Computed values

MoSbOF9 in P-1, no spin; r²SCAN+rVV10; ΔE_f: -2.54 eV/atom
zinc-blende beryllium sulfide in #216; the study of doping limits (r²SCAN, against HSE06's band edges); n-type doping limit below the conduction band minimum: 0.06 eV